Calculated properties

Calculations on ordered Cs0.5K0.5FeS2 in C2, no. 5 (element: Fe) with PBEsol+U+V (U and V by linear response) yield a band gap calculated with PBEsol+U+V of 1.74 eV.
Calculations on NiO(OH) in Cm (element: Ni) with PBEsol+U+V (U and V by linear response) yield a band gap calculated with PBEsol+U+V of 0.27 eV. Measurements on NiO(OH) (phase not stated) find an optical gap of 1.75 eV (approximate, n-type, charged electrode material, optical absorption).
With PBEsol+U+V (U and V by linear response), we obtain for F2 Mn1 O3 S1 in Cc, no. 9 a band gap calculated with PBEsol+U+V of 4.78 eV.
With PBEsol+U+V (U and V by linear response), we obtain for AgCrF3 in C2/c (element: Cr) a band gap calculated with PBEsol+U+V of 1.05 eV.
With PBEsol+U+V (U and V by linear response), we obtain for corundum-type Co2O3 (element: Co) a band gap calculated with PBEsol+U+V of 3.12 eV. When Co2O3 (phase not stated) is measured, the band gap is 1.8 eV (approximate value).
With PBEsol+U+V (U and V by linear response), we obtain for NiFe5O8 in R-3m (element: Fe) a band gap calculated with PBEsol+U+V of 1.76 eV.
Calculations on CuMn2F6 in C2/m (element: Cu) with PBEsol+U+V (U and V by linear response) yield a band gap calculated with PBEsol+U+V of 2.90 eV.
Calculations on Li1 Mo1 O2 in R-3m, no. 166 (element: Mo) with PBEsol+U+V (U and V by linear response) yield a band gap calculated with PBEsol+U+V of 3.69 eV.
Calculations on NiScF6 in R-3 (element: Ni) with PBEsol+U+V (U and V by linear response) yield a band gap calculated with PBEsol+U+V of 2.61 eV.
Calculations on As2 Cs2 V1 in Ibam, no. 72 (element: V) with PBEsol+U+V (U and V by linear response) yield a band gap calculated with PBEsol+U+V of 0.20 eV.
Calculations on Al1 Fe1 O8 Sb2 in P2/m, no. 10 (element: Fe) with PBEsol+U+V (U and V by linear response) yield a band gap calculated with PBEsol+U+V of 1.86 eV.
With PBEsol+U+V (U and V by linear response), we obtain for Cl3 Fe1 in R-3c, no. 167 (element: Fe) a band gap calculated with PBEsol+U+V of 1.84 eV.
With PBEsol+U+V (U and V by linear response), we obtain for Fe1 Mo1 O3 in Pnma, no. 62 (element: Mo) a band gap calculated with PBEsol+U+V of 1.86 eV.